compound	space group	case	method	remark	result
CH₃C(C)CC(CH)CH₂* dissociation to CH₂C(C)CC(CH)CH₂* + H* at the (101̄5) surface of ruthenium	-	-	rev-vdW-DF2	-	dTS(C-H), breaking bond 1.53 angstrom; abs(ν_imag) at the TS, rigid slab 831 cm⁻¹; q_ads(TS), net Bader charge -1.29 e; zero-point vibrational energy correction to the forward reaction barrier -0.11 eV
monoclinic HfO2	P21/c	interstitial F next to interstitial H, charge +1, spin 1/2, about C1 symmetry, nucleus: Hf with 7 O at 2.07 to 2.20 Å, 2.17 Å from the atom with the most spin	hybrid DFT (HSE06)	the isotropic part lacks core polarization	isotropic hyperfine coupling constant of ¹⁷⁷Hf -18.6 MHz; ¹⁷⁷Hf anisotropic hyperfine parameter b (A∥ = a + 2b) -0.77 MHz
Si₀.₅Ge₀.₅(001)-2×1:H (termination intact outside the reaction site)	-	band of the Si-Si stretch of SiH3 bonded to Si (mixed with the motion of the slab's own bonds; 2 modes per cell) at the reacting site after the step Si2H6(g) → SiH3* + SiH3* (at the two atoms of one dimer (bare Si and bare Si)), simulation cell of 2.5 nm²	rev-vdW-DF2	the product may have lower forms	intensity-weighted harmonic frequency ΣI_iω_i/ΣI_i 449 cm⁻¹
antipolar orthorhombic ZrO₂ (Pbca) with 6.25 cat.% Y, 3.12 cat.% Ce and charge-compensating oxygen vacancies (1.56% of O sites)	-	cell and ions relaxed to zero stress, single Zr₂₉Y₂CeO₆₃ SQS cell	DFT (LDA)	-	shortest pseudocubic lattice parameter 5.024 angstrom; intermediate edge length of the pseudocubic cell 5.078 angstrom; largest of the three pseudocubic cell lengths 5.224 angstrom
(0001)-oriented β-Si₃N₄ with 6.0 NH₂ and 6.0 NH surface species per nm²	-	band of the wag of NH2 bonded to two Si (one mode per cell) at the reacting site after the step N-MoCl4* + NH3 → N-MoCl3(NH2)* + HCl (earlier: MoCl5 binds at N-H and loses Cl as HCl; one surface proton had also moved), simulation cell of 1.5 nm²	DFT-PBEsol	not checked against measurements; the product may have lower forms	IR intensity per cell with the field normal to the surface 6.4 km/mol
IGZO	P2/m, No. 10	Li_Zn center, cations ordered, energetically most favourable configuration at each charge	DD-r²SCAN	not checked against measurements	ΔV_rel (q = -1, EF = EV) -3.4 Å3; relaxation volume ΔV_rel of the -1 charge state, Fermi energy at the conduction band edge -7.1 Å3; ∂E^f/∂ε_biax, (001) plane, tensile ε > 0, q = -1, EF = VBM -54 meV/%; formation energy strain slope, uniaxial tension ∥ [100], q = -1, EF − E_VBM = 0 -10 meV/%
non-crystalline In–Ga–Zn oxide with [In]:[Ga]:[Zn] = 2:1:1	-	Zn atom (neighbours O at 1.83, 1.87, 1.96 and 2.31 Å; nearest metal Zn at 2.80 Å; 2.4 Å from the defect) at interstitial H (charge +1; as a hydroxyl; nearest metals Zn at 2.4 Å, Ga at 2.5 Å, In at 2.7 Å, Zn at 2.8 Å and Ga at 3.1 Å)	r²SCAN ΔSCF	not checked against measurements; a learned potential made the glass; without the cell's charged background, about 0.2 eV higher per unit of positive charge	Zn 2p BE shift vs. mean Zn BE of the defect-free film 0.22 eV
gas-phase dissociative electron attachment e⁻ + Si(NMe2)3(OEt) → Si(NMe2)3 + OEt⁻	-	-	PBE0-D3(BJ)//ωB97X-D3(BJ)	not checked against measurements	thermochemical threshold Eth(0 K) 3.39 eV
Ir(111), with a quarter layer of O in fcc hollows (2×2)	-	surface O atom (bonded to 3 Ir, and to Zr of the adsorbate; 0.2 Å above the adsorbate-free surface's top heavy atom) beside intact adsorbed ZrCp(NMe2)3, coverage 0.98 per nm²	RPBE ΔSCF on r²SCAN+rVV10 geometries	its lab check passed, but had no case like this	O 1s core-level binding energy relative to EF (calibrated against one experimental peak) 530.24 eV
dissociative ionization of gaseous Mo(CO)₅(PF₃) to Mo(CO)₅⁺ + PF₃ + 2e⁻ by electron impact	-	-	PBE0-D3(BJ)//ωB97X-D3(BJ)	not checked against measurements	thermochemical threshold Eth(0 K) 9.95 eV
gaseous SOF⁻	-	anion of: fluorooxosulfur	ωB97M-V//ωB97X-D3(BJ)	-	ground-state multiplicity 1
CCHCHCCCO(ads) → CCHCHCC(ads) + CO(ads) on Rh(211)	-	-	optB88-vdW//rev-vdW-DF2	not checked against measurements	reaction energy for separately adsorbed reactants and products -1.22 eV